DFT results

crystal  symmetry  functional  density [g/cm³]  energy above competing phases [meV/atom]
Cr2Mo4O9  P-3c1  r2SCAN+U  6.24  6